Calculations on Sc2WFe3 in P63/mmc with DFT (r2SCAN) yield a partial DOS of Sc 3d states at E_F per eV and Sc atom of 0.81, a partial DOS of W 5d states at E_F per eV and W atom of 0.71 and a partial DOS of Fe 3d states at E_F per eV and Fe atom of 0.68.
With DFT (r2SCAN), we obtain for orthorhombic Au3 Sr3 Zn2 in Cmcm a partial DOS of Sr 4d states at E_F per eV and Sr atom of 0.63, a partial DOS of Au 5d states at E_F per eV and Au atom of 0.045 and a partial DOS of Zn 3d states at E_F per eV and Zn atom of 0.005.
With DFT (r2SCAN), we obtain for monoclinic As2 Co3 Sc1 in C2/m a partial DOS of Sc 3d states at E_F per eV and Sc atom of 0.43, a partial DOS of Co 3d states at E_F per eV and Co atom of 0.80, a partial DOS of As 4s states at E_F per eV and As atom of 0.018 and a partial DOS of As 4p states at E_F per eV and As atom of 0.18.
With r²SCAN+rVV10, we obtain for monoclinic Mn1 Te4 Tl2 U1 in P2/m a partial DOS of Tl 6s states at E_F per eV and Tl atom of 0.009, a partial DOS of Tl 6p states at E_F per eV and Tl atom of 0.039, a partial DOS of Mn 3d states at E_F per eV and Mn atom of 0.017, a partial DOS of U 6d states at E_F per eV and U atom of 0.076, a partial DOS of U 5f states at E_F per eV and U atom of 1.23 and a partial DOS of Te 5s states at E_F per eV and Te atom of 0.005.